Simulation summary

Within the study of doping limits (r2SCAN, against HSE06's band edges), monoclinic Cu2Ga2Te3Se in #5 is found to have an n-type doping limit (E_CBM − EF) of 0.546 eV and a p-type pinning level E_pin − E_VBM of -0.31 eV.
tetragonal MgBeTe2 in #122 was studied in the study of doping limits (r2SCAN, against HSE06's band edges), where its n-type doping limit (E_CBM − EF) equals 0.62 eV and its p-type pinning level E_pin − E_VBM equals -0.29 eV.
Within the study of doping limits (r2SCAN, against HSE06's band edges), tetragonal GaOF in #92 is found to have an n-type doping limit (E_CBM − EF) of 0.33 eV and a p-type pinning level E_pin − E_VBM of 1.93 eV.
Within the study of doping limits (r2SCAN+rVV10, against HSE06's band edges), ZrS2 in P-3m1 is found to have an n-type doping limit (E_CBM − EF) of -0.90 eV.
hexagonal YAuO2 in #194 was studied in the study of doping limits (r2SCAN, against HSE06's band edges), where its n-type doping limit (E_CBM − EF) equals 1.68 eV, its p-type pinning level E_pin − E_VBM equals -0.48 eV and its lesser of the p-type doping limit above EV and the n-type doping limit below EC equals -0.48 eV.
Within the study of doping limits (r2SCAN, against HSE06's band edges), half-Heusler ScNiSb in F-43m is found to have an n-type doping limit (E_CBM − EF) of -0.839 eV and a p-type pinning level E_pin − E_VBM of -1.16 eV.
Within the study of doping limits (r2SCAN+rVV10, against HSE06's band edges), orthorhombic HgZn3Te4 in #31 is found to have an n-type doping limit (E_CBM − EF) of 0.475 eV and a p-type pinning level E_pin − E_VBM of -0.58 eV.
rhombohedral GeAs2Se4 in #166 was studied in the study of doping limits (r2SCAN+rVV10, against HSE06's band edges), where its n-type doping limit (E_CBM − EF) equals 0.95 eV and its p-type pinning level E_pin − E_VBM equals 0.28 eV.
monoclinic BaCuSiTe3 in #7 was studied in the study of doping limits (r2SCAN, against HSE06's band edges), where its n-type doping limit (E_CBM − EF) equals 1.45 eV and its p-type pinning level E_pin − E_VBM equals 0.24 eV.
orthorhombic hafnium carbodiimide in #60 was studied in the study of doping limits (r2SCAN, against HSE06's band edges), where its n-type doping limit (E_CBM − EF) equals 0.38 eV and its p-type pinning level E_pin − E_VBM equals 0.83 eV.
NiAs-type barium monoxide was studied in the study of doping limits (r2SCAN, against HSE06's band edges), where its n-type doping limit (E_CBM − EF) equals -0.38 eV and its p-type pinning level E_pin − E_VBM equals 0.21 eV.
Within the study of doping limits (r2SCAN, against HSE06's band edges), monoclinic Cu5GeO4 in #14 is found to have an n-type doping limit (E_CBM − EF) of -0.07 eV and a p-type pinning level E_pin − E_VBM of 0.00 eV.
Within the study of doping limits (r2SCAN+rVV10, against HSE06's band edges), tetragonal Cd3ZnTe4 in #121 is found to have an n-type doping limit (E_CBM − EF) of -0.08 eV, a p-type pinning level E_pin − E_VBM of -0.34 eV and a lesser of the p-type doping limit above EV and the n-type doping limit below EC of -0.34 eV.
stannite CuZn2InS4 in I-42m was studied in the study of doping limits (r2SCAN, against HSE06's band edges), where its n-type doping limit (E_CBM − EF) equals 0.44 eV and its p-type pinning level E_pin − E_VBM equals 0.42 eV.
Within the study of doping limits (r2SCAN+rVV10, against HSE06's band edges), monoclinic BiScSe3 in #11 is found to have an n-type doping limit (E_CBM − EF) of 0.29 eV, a p-type pinning level E_pin − E_VBM of 0.05 eV and a max(n-type doping limit below CBM, p-type doping limit above VBM) of 0.29 eV.
orthorhombic BaCuScTe3 in #63 was studied in the study of doping limits (r2SCAN+rVV10, against HSE06's band edges), where its n-type doping limit (E_CBM − EF) equals 0.324 eV and its p-type pinning level E_pin − E_VBM equals -0.55 eV.